First-principles data

trigonal TlNiGaF6 in No. 149, (11-20) surface plane, 5.2 Å slab by DFT (r2SCAN) → net magnetic moment μ 0.22 μ_B/atom
tetragonal Ti3VMn4 in No. 123, neutral vanadium-on-manganese antisite defect (8-fold site), 32-site supercell by DFT (LDA) → density of states N(E) averaged over approximately EF ± 0.4 eV 1.075 states/eV per atom, total magnetization of the cell 0.001 μ_B, maximum site-projected spin moment 0.002 μ_B